Computed values

freestanding (111)-oriented ZrO₂ thin film 5 cation layers thick, cut from the ferroelectric orthorhombic Pca2_1 phase, polar axis along c, under -3% biaxial strain, clean surfaces labeled by the as-cut polarization | LDA on r2SCAN+rVV10 geometries (remark: not checked against measurements) | E_bulk(parent crystal, same strain) − E_bulk(monoclinic P21/c, unstrained) 67.5 meV per cation